{"compound": "Cmcm Pd3Te2(110)/P-3m1 BaMg2Sb2(0001) stack", "method": "r²SCAN+rVV10", "remark": "this method failed a lab check: work of separation", "work of separation [J/m²]": 1.23}
{"compound": "Fm-3m TaC(100)/I4/m Nb5Te4(110) stack", "method": "r²SCAN+rVV10", "work of separation [J/m²]": 0.917, "shortest distance across [Å]": 2.16, "contact potential [eV]": -0.129}
{"compound": "Fm-3m BaTe(100) on P2/c MgWO4(110)", "method": "r²SCAN+rVV10", "work of separation [J/m²]": 0.509, "shortest distance across [Å]": 2.55, "interface dipole [eV]": -1.17}
{"compound": "Fm-3m CsH(100) on Pca21 HfO2(100)", "method": "r²SCAN+rVV10", "work of separation [J/m²]": 0.603, "shortest distance across [Å]": 2.03, "interface dipole [eV]": -1.74}